DFT results

Calculations on one rhenium atom on an unsupported 1H-MoS$_2$ monolayer with a pair of sulfur vacancies stacked directly above one another in the two faces (where it lands) with r2SCAN+rVV10 yield a net atomic charge of Re from Bader analysis of -0.02 e, a Hirshfeld spin population of Re, N↑ − N↓ of 0.60 μ_B, a spin moment of the whole cell (N↑ − N↓) of 1 μ_B, a minimum Re–Mo distance of 2.36 angstrom and a minimum Re–S distance of 2.60 angstrom.

With r2SCAN meta-GGA, we obtain for Ir-site Re at the energy barrier top for 1/6[11-2] shear on (111) in cubic Ir [#225] a QTAIM charge of Re in the site adjacent to the fault plane of 0.81 e, a nearest-neighbour distance of Re at the site closest to the fault plane of 2.664 angstrom, a Bader charge on Re in the bulk-like region far from the fault of 0.83 e, a shortest interatomic distance to Re at a site far from the fault of 2.698 angstrom and a defect relaxation volume away from the fault, in the bulk-like region of 0.3 Å³.

Calculations on single Re atom on freestanding pristine monolayer 1T-HfSe$_2$ (where it lands) with r2SCAN+rVV10 yield a net atomic charge of Re from Bader analysis of 0.05 e, a Hirshfeld spin population of Re, N↑ − N↓ of 0.72 μ_B, a spin moment of the whole cell (N↑ − N↓) of 1 μ_B, a minimum Re–Se distance of 2.39 angstrom and a minimum Re–Hf distance of 2.80 angstrom.

Calculations on cleavage along a (0001) plane doped with Re at Co sites in hexagonal Co [#194] (4.78 Re per nm² or 1 per 4 primitive cells of the plane, neutral cell, cut between atomic planes 1.98 Å apart, with Re in the crystal before cleaving) with DFT (PBEsol) yield a q$_{Bader}$(Re) of 0.14 e, a minimum Re-Co distance of 2.457 angstrom, an atomic magnetic moment of rhenium of 0.33 μ_B and an expansion perpendicular to the sheet of 0.07 angstrom.

With r2SCAN+rVV10, we obtain for single Re atom on free-standing graphene with a C monovacancy whose 3 edge atoms are substituted by N (where it lands) a net atomic charge of Re from Bader analysis of 1.18 e, a Hirshfeld spin population of Re, N↑ − N↓ of 0.96 μ_B, a spin moment of the whole cell (N↑ − N↓) of 1.15 μ_B and a minimum Re–N distance of 1.89 angstrom.

Calculations on lone Re atom on a substrate-free h-BN monolayer with a four-atom hole left by taking out one B and its three nearest neighbours (where it lands) with r2SCAN+rVV10 yield a net atomic charge of Re from Bader analysis of 0.28 e, a Hirshfeld spin population of Re, N↑ − N↓ of 2.45 μ_B, a spin moment of the whole cell (N↑ − N↓) of 3 μ_B and a minimum Re–B distance of 2.26 angstrom.

With r2SCAN+rVV10, we obtain for lone Re atom on a substrate-free pristine hexagonal bilayer SiO$_2$ membrane (where it lands) a net atomic charge of Re from Bader analysis of 0.05 e, a Hirshfeld spin population of Re, N↑ − N↓ of 4.99 μ_B, a spin moment of the whole cell (N↑ − N↓) of 5 μ_B, a minimum Re–O distance of 3.85 angstrom and a minimum Re–Si distance of 4.53 angstrom.